Simulation summary

Sn substituting for Al at the coincidence interface of Al-terminated θ-CuAl2(001) with two sheets of graphene, area per solute 1.08 nm², commensurate at 3:20 surface cells, twist angle of 15°, in-plane strains of 3.5% and -0.4% in the graphene
functional: RPBE+D4
remark: the same calculation in r2SCAN missed its lab check; an idealized interface, with no sites tried inside the graphene; its dispersion energy is unsure; its electronic state is unsure
Rice-Wang change in the work of separation per solute atom (negative if embrittling) (solute on the CuAl2 fracture surface): -0.03 eV

C replacing Si at the N-terminated wurtzite AlN(000-1)/C54 TiSi2(001) coincidence interface, area per solute 0.79 nm², commensurate at 4:9 surface cells, twist angle of 0.1°, in-plane strains of 2.5% and 1.9% in AlN, lattice axes labelled a < b < c
functional: RPBE
remark: the same calculation in r2SCAN missed its lab check; an idealized interface, with no sites tried inside the AlN; a lower, rearranged form isn't counted; the conductor would break within itself first; the fracture surfaces are metastable
Rice-Wang change in the work of separation per solute atom (negative if embrittling) (solute on the TiSi2 fracture surface): -0.70 eV

Al on the W site at the coincidence interface between tetragonal WSi2(110) and Ta-terminated TaN(0001) in the WC structure, one solute per 0.71 nm² of interface, lattice-matched at 4:9 surface cells with a 0.2° twist, mismatch strain of 3.1% and 2.3% taken up by TaN
functional: PBEsol
remark: the same calculation in r2SCAN missed its lab check; an idealized interface, with no sites tried inside the TaN; the conductor would break within itself first
Rice-Wang change in the work of separation per solute atom (negative if embrittling) (solute on the WSi2 fracture surface): -1.23 eV

Sn at the [1-210](10-13) STGB in hcp Ru (tilt axis [1-210], boundary plane (10-13)), A = 0.67 nm² per solute
functional: r2SCAN
remark: only its sign was checked against measurements; the host has moments that may be an artifact
Rice-Wang change in the work of separation per solute atom (negative if embrittling) (solute at its most stable site on either fracture surface): -2.08 eV
change in the work of separation per area (solute at its most stable site on either fracture surface): -0.50 J/m²

Mn_Ti substitutional defect at the (131) twin boundary in C54-type TiSi2, area per solute 0.73 nm², axis convention a < b < c
functional: PBEsol
remark: not checked against measurements
Rice-Wang change in the work of separation per solute atom (negative if embrittling) (solute left where the cleavage finds it): -0.27 eV

Cr at the Σ17 (530)[001] symmetric tilt grain boundary in bcc Mo, one solute atom per 0.87 nm²
functional: PBEsol
remark: only its sign in r2SCAN was checked against measurements
Rice-Wang change in the work of separation per solute atom (negative if embrittling) (solute at its most stable site on either fracture surface): 0.32 eV

Mn at the coincidence interface of Ru(0001) with TiN(001), one solute atom per 1.01 nm², matched at 16:11 surface cells, rotated by 4.3°, TiN strained by 3.1% and -0.2%
functional: RPBE
remark: the same calculation in r2SCAN missed its lab check; an idealized interface, with no sites tried inside the TiN
Rice-Wang change in the work of separation per solute atom (negative if embrittling) (solute on the Ru fracture surface): 0.03 eV

Mo_Al substitutional defect at the (112) symmetric [1-10]-tilt grain boundary in θ-CuAl2, A = 0.83 nm² per solute
functional: PBEsol
remark: not checked against measurements; the fracture surfaces are metastable
Rice-Wang change in the work of separation per solute atom (negative if embrittling) (solute at its most stable site on either fracture surface): 0.25 eV

Al substituting for Si at the coincidence interface of tetragonal MoSi2(110) with Si-terminated 3C-SiC(111), one solute atom per 0.71 nm², matched at 4:9 surface cells, rotated by 0.1°, SiC strained by -2% and -2.3%
functional: PBEsol
remark: the same calculation in r2SCAN missed its lab check; an idealized interface, with no sites tried inside the SiC; includes a transfer of charge that parted faces wouldn't have
Rice-Wang change in the work of separation per solute atom (negative if embrittling) (solute on the SiC fracture surface): -0.11 eV

In at the coherently matched interface of an h-BN bilayer with Cu(111), one solute per 0.66 nm² of interface, lattice-matched at 1:1 surface cells with a 0° twist, mismatch strain of 0.7% and 0.7% taken up by BN
functional: r2SCAN+rVV10
remark: the same calculation in r2SCAN missed its lab check; an idealized interface, with no sites tried inside the BN
Rice-Wang change in the work of separation per solute atom (negative if embrittling) (solute on the Cu fracture surface): -0.37 eV
change in the work of separation per area (solute on the Cu fracture surface): -0.09 J/m²

Ti substituting for Si at the coincidence interface of tetragonal WSi2(110) with Ti-terminated TiN(111), one solute per 0.71 nm² of interface, lattice-matched at 4:9 surface cells with a 0.2° twist, mismatch strain of 1.2% and 0.4% taken up by TiN
functional: RPBE
remark: the same calculation in r2SCAN missed its lab check; an idealized interface, with no sites tried inside the TiN; the conductor would break within itself first
Rice-Wang change in the work of separation per solute atom (negative if embrittling) (solute on the WSi2 fracture surface): -1.03 eV

zirconium at the coincidence-lattice interface between Ru(0001) and the Si-terminated (111) face of cubic 3C-SiC, one solute per 0.76 nm² of interface, lattice-matched at 4:3 surface cells with a 30° twist, mismatch strain of 1.4% and 1.4% taken up by SiC
functional: PBEsol
remark: the same calculation in r2SCAN missed its lab check; an idealized interface, with no sites tried inside the SiC; a lower, rearranged form on a fracture surface isn't counted; includes a transfer of charge that parted faces wouldn't have
Rice-Wang change in the work of separation per solute atom (negative if embrittling) (solute on the SiC fracture surface): 1.46 eV